DFT results

Compound, Symmetry, System, Functional, Remark, Result
NbTe2, R3m, on the lattice of MoTe2, rVV10, -, mean nearest-neighbor separation 2.821 Å; average distance from the Nb site to its 6 nearest neighbors 2.822 Å
cadmium oxide, -, "atomically thin sheet, lattice fixed to that of SnO", DFT-PBE, -, mean nearest-neighbor separation 2.261 Å; separation of the outermost nuclei along the surface normal 2.284 Å; average distance from the Cd site to its 4 nearest neighbors 2.282 Å
BaAl2ZrO6, P4/mmm, lattice fixed to that of BaAl2TiO6, DFT-PBE, -, mean nearest-neighbor separation 2.005 Å; average distance from the Zr site to its 12 nearest neighbors 2.527 Å
TaNbW2Mo2, Amm2, "+1.6% biaxial strain in the (100) plane, other dimensions held", DFT-PBEsol, -, mean nearest-neighbor separation 2.739 Å; minimum first-shell distance around Mo 2.713 Å; distance from Mo to its farthest first-shell neighbor 3.262 Å
InAuSb2, P3m1, lattice fixed to that of InGaSb2, DFT-PBEsol, -, mean nearest-neighbor separation 2.695 Å; average distance from the Au site to its 4 nearest neighbors 2.672 Å
GeNiSi, F-43m, lattice fixed to that of CoNiSi, DFT-PBEsol, -, mean nearest-neighbor separation 2.291 Å; average distance from the Ge site to its 4 nearest neighbors 2.291 Å
niobium dioxide, -, "atomically thin sheet, uniaxial Δa/a0 = +0.8%, with a the shortest lattice vector", DFT-PBEsol, "doubtful: the cells may differ in a second way, such as a distortion that only some of them made, so their differences needn't come from the stated change", mean nearest-neighbor separation 2.055 Å; minimum first-shell distance around O 2.055 Å; distance from O to its farthest first-shell neighbor 2.089 Å; in-plane lateral strain -0.557 %
ordered Sc0.5Ga0.5N, R-3m, "(0001) biaxial strain, ε∥ = +1%, ε⊥ = 0", DFT-PBEsol, -, mean nearest-neighbor separation 2.177 Å; minimum first-shell distance around Sc 2.213 Å; distance from Sc to its farthest first-shell neighbor 2.213 Å
LaPb3, Pm-3m, lattice fixed to that of LaIn3, DFT-PBE, -, mean nearest-neighbor separation 3.394 Å; average distance from the Pb site to its 12 nearest neighbors 3.394 Å
Fe3Co4Ni2Si3, P-3m1, "(0001) biaxial strain, ε∥ = +2%, ε⊥ = 0", DFT-PBE, -, mean nearest-neighbor separation 2.430 Å; minimum first-shell distance around Si 2.401 Å; distance from Si to its farthest first-shell neighbor 2.854 Å
4H-Ge, P63/mmc, "+3% biaxial strain in the (0001) plane, other dimensions held", DFT-PBEsol, -, mean nearest-neighbor separation 2.494 Å; minimum first-shell distance around Ge 2.479 Å; distance from Ge to its farthest first-shell neighbor 2.518 Å
BaSrTi2O6, P4/mmm, +6.75% shear strain between [110] and [001], DFT-PBE, -, mean nearest-neighbor separation 2.138 Å; minimum first-shell distance around O 1.991 Å; distance from O to its farthest first-shell neighbor 1.994 Å
InNbO2Te2, P2_1, +2% axial strain along [001] at fixed cross-section, DFT-PBEsol, -, mean nearest-neighbor separation 2.265 Å; minimum first-shell distance around O 1.819 Å; distance from O to its farthest first-shell neighbor 1.970 Å
In2Ga2As3F3, R3, lattice fixed to that of In2Ga2P3F3, DFT (LDA), -, mean nearest-neighbor separation 2.257 Å; average distance from the As site to its 4 nearest neighbors 2.552 Å
ordered AlP0.5As0.5, P-4m2, sheared by +3.6% between the [100] and [001] axes, DFT-PBE, -, mean nearest-neighbor separation 2.405 Å; minimum first-shell distance around P 2.387 Å; distance from P to its farthest first-shell neighbor 2.421 Å
GaAlO3, R-3, lattice fixed to that of GaFeO3, DFT-PBEsol, -, mean nearest-neighbor separation 1.939 Å; average distance from the Al site to its 6 nearest neighbors 1.968 Å
InGaSbAs3, P3m1, lattice fixed to that of InGaAlAs3, DFT-PBE, -, mean nearest-neighbor separation 2.506 Å; average distance from the Sb site to its 4 nearest neighbors 2.680 Å
Co2PdNiGe4, Pm, lattice fixed to that of Pt2PdNiGe4, DFT-PBEsol, -, mean nearest-neighbor separation 2.412 Å; average distance from the Co site to its 10 nearest neighbors 2.650 Å
CdSiO3, Imm2, on the lattice of ZnSiO3, DFT-r2SCAN, -, mean nearest-neighbor separation 1.781 Å; average distance from the Cd site to its 4 nearest neighbors 2.116 Å
ordered Sn1.5Ge1.5N4, R-3m, "(0001) biaxial strain, ε∥ = +2.25%, ε⊥ = 0", DFT-PBEsol, -, mean nearest-neighbor separation 2.069 Å; minimum first-shell distance around Ge 2.047 Å; distance from Ge to its farthest first-shell neighbor 2.093 Å
K2W3O9, P-3m1, -1.5% axial strain along [11-20] at fixed cross-section, DFT-PBEsol, -, mean nearest-neighbor separation 2.038 Å; minimum first-shell distance around O 1.916 Å; distance from O to its farthest first-shell neighbor 1.957 Å
BaPbHf2O6, P4/mmm, sheared by +1.8% between the [100] and [001] axes, DFT-r2SCAN, -, mean nearest-neighbor separation 2.232 Å; minimum first-shell distance around O 2.048 Å; distance from O to its farthest first-shell neighbor 2.091 Å
W4Mo3, Fmmm, "(001) biaxial strain, ε∥ = +1%, ε⊥ = 0", DFT-PBEsol, -, mean nearest-neighbor separation 2.728 Å; minimum first-shell distance around Mo 2.726 Å; distance from Mo to its farthest first-shell neighbor 2.755 Å
ordered Ti0.75Zr0.25O2, P-4m2, lattice fixed to that of Hf3ZrO8, DFT-PBEsol, -, mean nearest-neighbor separation 1.973 Å; average distance from the Ti site to its 4 nearest neighbors 1.958 Å
moschelite (mercurous iodide), I4/mmm, +1.5% axial strain along [100] at fixed cross-section, r²SCAN+D3(BJ), -, mean nearest-neighbor separation 2.694 Å; minimum first-shell distance around Hg 2.627 Å; distance from Hg to its farthest first-shell neighbor 2.762 Å
SrCaNi4As4, C2/m, +3% axial strain along [100] at fixed cross-section, DFT-PBEsol, -, mean nearest-neighbor separation 2.508 Å; minimum first-shell distance around As 2.334 Å; distance from As to its farthest first-shell neighbor 2.784 Å
Pb2ZrHfO6, Fm-3m, lattice fixed to that of Pb2ZrTiO6, DFT-r2SCAN, -, mean nearest-neighbor separation 2.185 Å; average distance from the Hf site to its 6 nearest neighbors 2.015 Å
gamma'-molybdenum monocarbide, P6_3/mmc, lattice fixed to that of MoN, DFT-PBEsol, -, mean nearest-neighbor separation 2.155 Å; average distance from the C site to its 6 nearest neighbors 2.162 Å
21R-SiC, R3m, "+1.6% biaxial strain in the (0001) plane, other dimensions held", DFT-PBEsol, -, mean nearest-neighbor separation 1.898 Å; minimum first-shell distance around C 1.896 Å; distance from C to its farthest first-shell neighbor 1.912 Å
ordered Sn0.25Ge0.625Si0.125, P3m1, sheared by +2.4% between the [0001] and [11-20] axes, DFT-r2SCAN, -, mean nearest-neighbor separation 2.504 Å; minimum first-shell distance around Si 2.491 Å; distance from Si to its farthest first-shell neighbor 2.612 Å
CrMo3O12, Pm, lattice fixed to that of WMo3O12, rev-vdW-DF2, doubtful, mean nearest-neighbor separation 1.748 Å; average distance from the Cr site to its 5 nearest neighbors 1.849 Å
ordered In0.75Sc0.25N, P3m1, lattice fixed to that of In3AlN4, DFT-PBEsol, -, mean nearest-neighbor separation 2.087 Å; average distance from the Sc site to its 4 nearest neighbors 2.058 Å